[r2SCAN+rVV10] hydroxylated hexagonal La2O3(0001) with a surface OH concentration of 10.0 × 10¹⁴ cm⁻², Cl atom (bonded to Mo; accepting an H bond from O) of intact adsorbed MoO2Cl2, adsorbate coverage of 0.83 per nm² (remark: one of several forms of this termination; the surface is metastable, as it has a lower form; partly dissociated, with a bond stretched by over 18%; a bond of the surface opens): Cl–Mo bond length = 2.37 Å, H···A distance as acceptor A in O–H···A = 2.40 Å, z − z(top heavy atom of the adsorbate-free surface) = 2.8 Å
[rev-vdW-DF2] elementary step WCl6* → WCl5* + Cl* on tetragonal WSi2(112) (Si termination) with CH3 pre-adsorbed at 4.8 per nm², slab area 1.24 × 10⁻¹⁴ cm² per cell (remark: the barrier may be too high, as the path starts above the reactants' lowest state; the layer rearranges into a higher form than its reference, and a lower one may exist): dTS(W-Cl), breaking bond = 3.38 Å, abs(ν_imag) at the TS, rigid slab = 12 1/cm, net adsorbate charge at the transition state from Bader analysis = -0.94 e, ΔZPE‡ (forward) = -0.01 eV